First-principles data

Formula & Space group & Method & Formation energy [eV/atom] & experimental value \\
\hline
boron oxide & I4₁22 & r2SCAN meta-GGA & -2.50 & B2O3 (phase not stated): formation enthalpy = -1273.5 kJ/mol, or -2.6398 eV/atom (298.15 K) \\
Mn₂LiF₆ & P4₂nm & r2SCAN meta-GGA & -2.94 & - \\
BiSnAsTe & R3m & r2SCAN+rVV10 & -0.14 & - \\
HfCrRb₂O₄ & P2/m & r2SCAN meta-GGA & -2.40 & - \\
mercurous nitrate & P-1 & r2SCAN+rVV10 & -0.33 & - \\
Mg₄Ni₃O₇H₂F₂ & P3m1 & r2SCAN+U & -2.23 & - \\
potassium phosphide & Fm-3m & r2SCAN+rVV10 & -0.34 & - \\
AlCl2F & Immm & optB86b-vdW & -2.38 & - \\
gadolinium vanadate & P3₁21 & r2SCAN meta-GGA & -3.13 & - \\
Ni₅BiTe₃ & Fm-3m & DFT (PBEsol) & -0.06 & - \\
NiCaSi₅ & P4mm & r2SCAN meta-GGA & -0.19 & - \\
beryllium fluoride & I-4 & DFT (PBEsol) & -3.22 & BeF2 (phase not stated): formation enthalpy = -1026.8 kJ/mol, or -3.5474 eV/atom (298 K) \\